Computed values

Formula	Symmetry	System	Theory	Remark	Result
Ir3Rh3Pt2Al8	Fmm2	Fmm2 order with 71% unlike pairs	r2SCAN	-	computed energy band gap 0.00 eV
full-Heusler MnCo2Al	-	+0.8% biaxial strain in the (110) plane	PBEsol	doubtful	electron spin polarization in an energy window around E_F 82.14 %
Fe9Co2Ni	P4/mmm	-	PBEsol	-	lowest ω_opt(Γ) (< 0 if imaginary) 153.5 cm-1
Pb5SiO8	P-1	-	LDA	doubtful: it includes the strain energy of another functional's geometry	ΔH_f -1.64 eV atom⁻¹
krypton (Kr)	P63/mmc	at 1 GPa	rVV10	-	m_h* (harmonic average over directions) 1.468 mₑ
AlAuB4	P6/mmm	-	r2SCAN	-	average volume per atom 9.5 Å³/atom
HfNb2MoC4	C2/m	+1.5% uniaxial strain along [001]	MS-PBEl	-	electronic DOS in a window of about ±0.2 eV centered on the Fermi energy 0.398 states/eV per atom; strain energy 2.844 meV atom⁻¹; stress along the uniaxial loading direction (positive for tension) 5.422 GPa
Zr3NiLiCuAl3	P-62c	at 3 GPa	optB88-vdW	-	electronic DOS in a window of about ±0.4 eV centered on the Fermi energy 0.625 states/eV per atom